When a BaSnO3(100) (Pm-3m)/Li2AgSb(100) (F-43m) stack is calculated with r²SCAN+rVV10, the work of separation is 2.09 J/m², the shortest distance across is 1.93 Å and the interface dipole is 0.462 eV.

When a Th3N4(0001) (R-3m)/CdTe(110) (F-43m) stack is calculated with r²SCAN+rVV10 with HSE06 band edges, the valence offset (film less substrate) is 0.454 eV and the conduction offset (film less substrate) is 1.40 eV.

When a Sb2Se3(100) (Pnma)/CdS(110) (F-43m) stack is calculated with r²SCAN+rVV10, the work of separation is 0.357 J/m², the shortest distance across is 3.01 Å and the interface dipole is -0.562 eV.

When Fddd TiGe2(010) on Fm-3m ZrB12(111) is calculated with r²SCAN+rVV10, the work of separation is 3.60 J/m², the shortest distance across is 2.17 Å and the contact potential is -1.46 eV.

We ran r²SCAN+rVV10 with HSE06 band edges on In(101) deposited on LaGaO3(120) and found that its electron barrier is 2.03 eV.

When an Ag(100) (Fm-3m) contact on ZnAl2Se4(001) (I-4) is calculated with r²SCAN+rVV10 with HSE06 band edges (remark: this method failed a lab check: a barrier's change between two metals on one substrate), the electron barrier is 1.62 eV and the hole barrier is 1.61 eV.

We ran r²SCAN+rVV10 on Fm-3m YP(100) on Fm-3m SrO(100) (remark: this method failed a lab check: work of separation) and found that its work of separation is 0.620 J/m².

We ran HSE06 with spin–orbit coupling on Al0.375Ga0.625N/Al0.0625Ga0.9375N on ZnO(0001) (remark: this method failed a lab check: barrier for holes) and found that its hole barrier from the first layer into the second is -0.139 eV.